Calculated properties

r²SCAN+rVV10 run on ordered Hf0.5Ti0.5Se2 (P2/m) finished: volume = 24 A^3/atom
DFT-r2SCAN run on MnGe2 (I4/mcm) finished: volume = 15 A^3/atom